First-principles data

At the GGA-PBEsol level, a (0001) slab of Ca2IrZn6 (P-3m1, No. 164) (slab thickness = 6.0 Å) shows a work function of 4.21 eV.
At the r²SCAN+D3(BJ) level, a sheet of TaWO4 (Cm) (1 layer) shows a work function of 7.31 eV.
According to optB88-vdW, a (110) slab of HfZrMoZn (F-43m, No. 216) (slab thickness = 4.7 Å) has a work function of 4.29 eV.
At the LDA level, a (100) slab of Ba3Sn2 (P43212, No. 96) (slab thickness = 13.1 Å) shows a work function of 2.77 eV.